{"formula": "bare TiN(100) slab", "case": "reaction [C6H6O3P]* + Ru(tmm)(CO)3 → [C6H6O3P]Ru(tmm)(CO)2* + CO (Ru(tmm)(CO)3 = tricarbonyl(trimethylenemethane)ruthenium) at a full inhibitor layer of phenylphosphonic acid (bound by PhPO3H2 → PC6H6O3* + ½ H2; 4.5 per nm²), less one molecule per cell,, in-plane cell area 1.78 nm², pressure of the gas 10 Pa", "xc": "transition-state theory on r2SCAN+rVV10", "remark": "not checked against measurements; a higher saddle may lie on the way; with estimated vibrations", "base-10 logarithm of the Arrhenius A factor for reaction from the adsorbed precursor state in s⁻¹ at 250 °C": 11.3, "log10 of the rate constant from the adsorbed state in s⁻¹ at 250 °C": -16.1}
{"formula": "pristine Cu(111)", "case": "reaction C3H7O* + H2 → iPrOH + H* at a full inhibitor layer of isopropanol (bound by iPrOH → C3H7O* + ½ H2; 3.4 per nm²), supercell area of 1.48 nm²", "xc": "r2SCAN+rVV10", "remark": "this method missed its lab check on layers' densities and losses", "activation energy from the adsorbed state [eV]": 0.53, "ETS relative to the separated reactants [eV]": 0.46, "energy of the adsorbed products relative to the separated reactants [eV]": -0.32, "overall reaction energy, separated reactants to separated products [eV]": 0.31, "E_des of the gaseous product [eV]": 0.63}
{"formula": "Si₀.₅Ge₀.₅(100)-2×1 surface with one hydrogen atom bonded to each end of every dimer", "case": "tricarbonyl(2,3-dimethylbutadiene)ruthenium adsorbed, supercell area of 1.22 nm²", "xc": "r2SCAN+rVV10", "remark": "one random arrangement of the alloy", "closest Ru···H contact, Ru of the molecule to H of the surface [Å]": 3.13}
{"formula": "bare W(110)", "case": "reaction Mo(cht)(CO)3 → C10H7MoO3* + H* (by C-H scission; Mo(cht)(CO)3 = tricarbonyl(cycloheptatriene)molybdenum) at a full inhibitor layer of butanal (bound by butanal → C4H7O* + ½ H2; 4.0 per nm²), less one molecule per cell,, 1.48 nm² cell, gas at 10 Pa", "xc": "transition-state theory on optB88-vdW//r2SCAN+rVV10", "remark": "not checked against measurements; assumes that the H is carried off; no path to this product was searched; the inhibitors move aside, over an unknown barrier; with estimated vibrations", "log10(r_net / s⁻¹) per site at 150 °C, competing reactions neglected": -16.6, "log10(r_net / s⁻¹) per site at 250 °C, competing reactions neglected": -11.0, "log10(r_net / s⁻¹) per site at 350 °C, competing reactions neglected": -7.1}
{"formula": "pristine Ru(0001)", "case": "reaction Ru(EtCp)2 → C14H17Ru* + H* (by C-H scission; Ru(EtCp)2 = bis(ethylcyclopentadienyl)ruthenium) at a full inhibitor layer of (dimethylamino)dimethyl(octyl)silane (bound by SiMe2(nOct)(NMe2) → SiC12H28N* + ½ H2; 1.9 per nm²), supercell area of 1.57 nm²", "xc": "r2SCAN+rVV10", "Bader charge on the reacting C atom in the transition state [e]": -0.26, "Bader charge on the reacting H atom in the transition state [e]": -0.02}
{"formula": "Si-H/NH-terminated β-Si₃N₄(0001) (6.0 and 6.0 nm⁻², respectively)", "case": "reaction Si-H* + Ru(EtCp)2 → Si-Ru(EtCp)* + EtCpH (Ru(EtCp)2 = bis(ethylcyclopentadienyl)ruthenium), supercell area of 1.50 nm²", "xc": "rev-vdW-DF2//r2SCAN+rVV10", "remark": "not checked against measurements", "energy of the adsorbed products relative to the separated reactants [eV]": 1.42, "overall reaction energy, separated reactants to separated products [eV]": 1.88, "E_des of the gaseous product [eV]": 0.46}
{"formula": "bare Mo(110)", "case": "reaction [O]* + MoOF4 → F* + [O]MoOF3* at a full inhibitor layer of acetic acid (bound by AcOH → C2H3O* + O* + ½ H2; 3.9 per nm²), 1.54 nm² cell", "xc": "rev-vdW-DF2//r2SCAN+rVV10", "remark": "not checked against measurements", "energy of the adsorbed products relative to the separated reactants [eV]": -1.55}
{"formula": "Cl-terminated Si₀.₅Ge₀.₅(100)-(2×1) with each dimer atom singly Cl-capped vs. non-crystalline SiO₂ with 4.1 OH per nm²", "case": "initial uptake of (tert-butyl)phosphine with no inhibitor, precursor gas at 10 Pa", "xc": "transition-state theory on optB88-vdW//r2SCAN+rVV10 (no better than guessing on published processes)", "remark": "r2SCAN+rVV10 missed its lab check on sticking probabilities; first steps on ideal surfaces, not a film's selectivity; one patch of a glass that a learned potential made; the slab has a lower form; this approach missed its lab check on selectivity; uptake on Cl-terminated SiGe may be too low; uptake on SiO2 may be too low", "log10[R(Cl/SiGe)/R(SiO₂)] at T = 600 °C": 9.1}
{"formula": "amorphous Ta₂O₅ with 4.7 OH/nm² after CpRu(CO)2Et reacts as O-H* + RuCpEt(CO)2 → O-Ru(C₅H₅)(CO)₂* + C₂H₆", "case": "H2 adsorbed, supercell area of 1.27 nm²", "xc": "HSE06-D3(BJ)//r2SCAN+rVV10", "remark": "not checked against measurements; one patch of a glass that a learned potential made; the slab has a lower form", "ΔE_ads for the molecularly adsorbed state (negative = stable) [eV]": -0.10}
{"formula": "amorphous SiO₂ with a surface F density of 4.1 nm⁻²", "case": "reaction Ru(PhEt)(Et-chd) → Ru(PhEt)* + Et-chd (Ru(PhEt)(Et-chd) = (1-ethyl-1,4-cyclohexadiene)(ethylbenzene)ruthenium), in-plane cell area 1.45 nm², pressure of the gas 10 Pa", "xc": "transition-state theory on r2SCAN+rVV10", "remark": "this method missed its lab check on sticking probabilities; a higher saddle may lie on the way; a lower path may exist; a structure isn't fully relaxed; an unconfirmed saddle; an upper limit; crowded by its periodic images; one patch of a glass that a learned potential made; the slab has a lower form", "log10(r_net / s⁻¹) per site at 150 °C, competing reactions neglected": -29.0, "log10(r_net / s⁻¹) per site at 250 °C, competing reactions neglected": -22.4, "log10(r_net / s⁻¹) per site at 350 °C, competing reactions neglected": -17.9, "log10(r_net / s⁻¹) per site at 450 °C, competing reactions neglected": -14.7}
{"formula": "amorphous HfO₂ with 6.7 OH/nm²", "case": "tetrakis(dimethylamido)hafnium adsorbed on a full inhibitor layer of octylphosphonic acid (bound by OctPO3H2 + OH* → PC8H17O3* + H* + H2O; 5.0 per nm²), in-plane cell area 1.19 nm², pressure of the gas 10 Pa", "xc": "transition-state theory on optB88-vdW//r2SCAN+rVV10", "remark": "not checked against measurements; one patch of a glass that a learned potential made; the reference layer relaxed to a lower form; with estimated vibrations", "common logarithm of the fraction of sites occupied by the intact molecule at equilibrium at 250 °C, disregarding reactions": -8.1}
{"formula": "amorphous Al₂O₃ with 7.2 OH/nm²", "case": "reaction O-H* + MoO2(acac)2 → O-MoO2(acac)* + Hacac (MoO2(acac)2 = bis(acetylacetonato)dioxomolybdenum) at a full inhibitor layer of (dimethylamino)trimethylsilane (bound by SiMe3(NMe2) + H* → SiC3H9* + C2H7N; 2.7 per nm²), in-plane cell area 1.11 nm², pressure of the gas 10 Pa", "xc": "transition-state theory on optB88-vdW//r2SCAN+rVV10", "remark": "not checked against measurements; from a constrained structure, not a true saddle; one patch of a glass that a learned potential made; the slab has a lower form; the true top may be higher; with estimated vibrations", "Arrhenius activation energy at 250 °C, relative to the adsorbed state [eV]": 1.24, "log10 of the rate constant from the adsorbed state in s⁻¹ at 250 °C": -1.8, "decadic logarithm of the reverse reaction rate constant, k in s⁻¹, at 250 °C": 1.4, "decadic logarithm of the reaction probability per incident molecule at 250 °C": -10.1}
{"formula": "bare C54-TiSi2(001)", "case": "reaction MoCl5 → MoCl4* + Cl* at a full inhibitor layer of ethanol (bound by EtOH → C2H5O* + H*; 5.1 per nm²), 1.57 nm² cell, gas at 10 Pa", "xc": "transition-state theory on optB88-vdW//r2SCAN+rVV10", "remark": "not checked against measurements; from a constrained structure, not a true saddle; the adsorbed precursor is ionized, so this holds only at about one per cell; the inhibitors move aside, over an unknown barrier; the product can fall back, so it assumes a further step that takes 1 s; the slab has a lower form; the top may be a constrained point on the way into the layer; with estimated vibrations", "log10(r_net / s⁻¹) per site at 250 °C, competing reactions neglected": 1.0, "log10(r_net / s⁻¹) per site at 400 °C, competing reactions neglected": -2.1, "log10(r_net / s⁻¹) per site at 550 °C, competing reactions neglected": -4.1}
{"formula": "bare TaN(100), cubic phase, distorted", "case": "reaction C4H12NSi* + NH3 → C4H14N2Si + H* at a full inhibitor layer of bis(dimethylamino)dimethylsilane (bound by SiMe2(NMe2)2 → SiC4H12N* + C2H6N*; 1.3 per nm²), in-plane cell area 1.54 nm², pressure of the gas 10 Pa", "xc": "transition-state theory on r2SCAN+rVV10", "remark": "this method missed its lab check on layers' densities and losses; a structure isn't fully relaxed; from a constrained structure, not a true saddle; its electronic state is in doubt; the ideal slab's distortion is peculiar to this cell; with estimated vibrations", "log10(r_net / s⁻¹) per site at 150 °C, competing reactions neglected": -18.2, "log10(r_net / s⁻¹) per site at 250 °C, competing reactions neglected": -14.1, "log10(r_net / s⁻¹) per site at 350 °C, competing reactions neglected": -11.3, "log10(r_net / s⁻¹) per site at 450 °C, competing reactions neglected": -9.2}
{"formula": "pristine Pt(111)", "case": "H2O adsorbed on a full inhibitor layer of acetylacetone (enol) (bound by Hacac → C5H7O2* + ½ H2; 2.4 per nm²), supercell area of 1.67 nm²", "xc": "optB88-vdW//r2SCAN+rVV10", "remark": "r2SCAN+rVV10 missed its lab check on layers' densities and losses", "ΔE_ads for the molecularly adsorbed state (negative = stable) [eV]": -0.39}